monoclinic Bi2BaO4 (C2/m, monoclinic), neutral O vacancy (V(O)) / r²SCAN+rVV10 / change of the net moment by a vacancy: 0.00 μB
LiVSiO4 (Cmcm), neutral O vacancy / r²SCAN+U / change of the net moment by a vacancy: 0.00 μB
monoclinic Mo2Ho2C3 (C2/m, monoclinic), neutral C vacancy (V(C)) / DFT-r2SCAN (remark: 4f moments left out) / change of the net moment by a vacancy: 0.00 μB
TlCuHf2Se5 (Cmcm), neutral Hf vacancy / r²SCAN+rVV10 / change of the net moment by a vacancy: 0.00 μB
tetragonal HfTmN2 (P4/mmm, tetragonal), neutral N vacancy (V(N)) / DFT-r2SCAN (remark: 4f moments left out) / change of the net moment by a vacancy: 0.00 μB
CrB-type PtZr, neutral Zr vacancy (V(Zr)) / DFT-r2SCAN / change of the net moment by a vacancy: 0.00 μB
triclinic AgAsO3 (P-1, triclinic), neutral O vacancy (V(O)) / DFT-r2SCAN / change of the net moment by a vacancy: 0.00 μB
In2GeSe (I-42d), neutral Se vacancy / r²SCAN+rVV10 / change of the net moment by a vacancy: 0.00 μB
tetragonal In2Pd8Te (P4/mmm, tetragonal), neutral In vacancy (V(In)) / DFT-r2SCAN / change of the net moment by a vacancy: 0.00 μB
tetragonal SnAg3Te4 (I-42m, tetragonal), neutral Ag vacancy (V(Ag)) / r²SCAN+rVV10 / change of the net moment by a vacancy: 0.00 μB
Zr4Fe2N (Fd-3m), neutral N vacancy / DFT-r2SCAN / change of the net moment by a vacancy: 0.33 μB
CaCu3S3 (R-3), neutral Cu vacancy / DFT-r2SCAN / change of the net moment by a vacancy: 0.00 μB
tetragonal In2CdSe4 (I-42m, tetragonal), neutral Se vacancy (V(Se)) / DFT-r2SCAN / change of the net moment by a vacancy: 0.00 μB
tetragonal GaCd2LiS4 (I-42m, tetragonal), neutral Cd vacancy (V(Cd)) / r²SCAN+rVV10 / change of the net moment by a vacancy: 0.00 μB
Y3AgN (Imma), neutral N vacancy / DFT-r2SCAN / change of the net moment by a vacancy: 0.00 μB
Sr2MnGaO5 (Ima2), neutral O vacancy / DFT-r2SCAN / change of the net moment by a vacancy: 0.00 μB